Within PBEsol, Si: silicon with 1 As, 1 F and 2 H added, and 2 Si removed, structure 05b5b6 is found to have an energy referenced to the starting point of -1.75 eV.